Calculated properties

Sm3Ru2Ge4 in C2/m / r2SCAN meta-GGA / interband ε2 (3 eV) 13 / interband ε2 (5 eV) 9.8